First-principles data

With rev-vdW-DF2, we obtain for an adlayer of atomic Si on Si-terminated hexagonal MoSi2(10-11) (lateral cell area: 1.07 nm²) (remark: at best metastable in rev-vdW-DF2) a work function (16.9 per nm²) of 4.63 eV and a mean Bader charge per adsorbate (16.9 per nm²) of 0.01 e.